First-principles data

Compound & Space group & Functional & E$_{form}$ [eV atom⁻¹] & expt. \\
\hline
Ta$_{2}$V$_{3}$Ru & P-3m1, trigonal & r2SCAN+rVV10 & -0.15 & - \\
ThIr$_{3}$Si$_{2}$ & P6/mmm, hexagonal & r2SCAN+rVV10 & -0.99 & - \\
ScAsO$_{4}$ & P2/c, monoclinic & HSE06 & -2.27 & - \\
Rb$_{2}$LiGaF$_{6}$ & R-3m, rhombohedral & r2SCAN & -3.10 & - \\
Cd$_{5}$TeSe$_{4}$ & R3m, rhombohedral & r2SCAN+rVV10 & -0.67 & - \\
Ti$_{16}$Sn$_{3}$RuO$_{40}$ & P1, triclinic & r2SCAN & -2.97 & - \\
ZrTi$_{2}$Ga$_{5}$ & P4/mbm, tetragonal & r2SCAN+rVV10 & -0.55 & - \\
Mg$_{7}$Al$_{22}$O$_{40}$ & Cm, monoclinic & r2SCAN & -3.24 & - \\
AgBiS$_{2}$ & R-3m, rhombohedral & optB86b-vdW & -0.29 & AgBiS2 (phase not stated): formation enthalpy -118.6 kJ/mol (298 K, EMF) \\
Sr4InO5 & I4 & r2SCAN & -2.58 & - \\
LaFe$_{3}$Al$_{2}$ & Cmmm, orthorhombic & r2SCAN & -0.16 & - \\
MgNbO$_{4}$ & P-1, triclinic & r2SCAN+rVV10 & -2.68 & - \\
ScBC & Cmcm & r2SCAN+rVV10 & -0.65 & - \\
KCuTe & P6$_{3}$/mmc, hexagonal & r2SCAN & -0.71 & - \\
Ho3CrO6 & R-3 & r2SCAN+rVV10 & -3.61 & - \\
Gd$_{4}$Al$_{4}$O$_{11}$ & Pm, monoclinic & r2SCAN & -3.40 & - \\